| Formula | Symmetry | Functional | net magnetic moment μ [μB per atom] |
|---|---|---|---|
| orthorhombic FePd3Pt2 | No. 65 | DFT (r2SCAN) | 0.8 |
| Zr2NiCu | Pm | DFT (r2SCAN) | 0.1 |